Calculated properties

r2SCAN gives the (10-10) surface plane of Ir3Mg2Sb (space group #164) (t_film = 15.3 Å) a surface energy of 1.57 J/m2.
MVS gives a sheet of 1T-NbTe2 (space group P-3m1) (2 layers) a density of states within about 0.2 eV of the Fermi level of 0.604 states/eV per atom.
PET-OMat-S (machine-learned potential) predicts that the (001) surface plane of diindium selenide (space group #63) (t_film = 12.0 Å) has a surface energy of 0.10 J/m2.
r2SCAN predicts that La3Mn4Sn4 (space group #71) (remark: not the ground state) has a formation energy of -0.53 eV/atom.
r2SCAN+rVV10 gives Sb on the Se site (site 2 of 3) in HfPt2S3Se3 (space group #156) (1 out of 12) (remark: doubtful) a net spin moment of the cell of 0.333 μB and a largest spin moment on one atom of 0.111 μB.
HSE06 predicts that the (100) surface of Pb4SnSSe4 (space group C2/m) (12.3 Å film) has a calculated band gap of 1.25 eV.
PBE0-1/3 gives AsAuBa2 (space group #225) a calculated band gap of 1.85 eV.
r2SCAN+SOC predicts that Pb on the Sb site in BaLaPd2Sb2 (space group #164) (1 out of 8) has a density of states within about 0.4 eV of the Fermi level of 0.412 states/eV per atom.